Computed values

HSE06 predicts that interstitial Zr in m-zirconia (charge +3, spin 1/2, about C1 symmetry, nucleus: Zr with 7 O at 2.01 to 2.36 Å and 1 Zr at 2.57 Å, 2.57 Å from the atom with the most spin) (remark: hardly checked against measurements for such a metal; the orbital term is left out, and may be large; the isotropic part lacks core polarization) has a b(⁹¹Zr) (axial hf coupling, A∥ = a + 2b) of -17.0 MHz.